Calculated properties

We ran DFT (LDA) on TaAgO3 (space group Fd-3m) (on the lattice of RuAgO3) and found that its mean distance to the nearest neighbour is 2.019 Å and its mean distance from the Ta site to its 6 nearest neighbours is 1.916 Å.
When the tungsten molybdenum rhenium sulfide WMo2ReS8 (space group P3m1, trigonal) ([1-100]–[11-20] shear strain: +3%) is calculated with PBE+D3(BJ), the mean distance to the nearest neighbour is 2.390 Å, the shortest distance from S to its first shell of neighbours is 2.385 Å and the longest distance from S to its first shell of neighbours is 2.419 Å.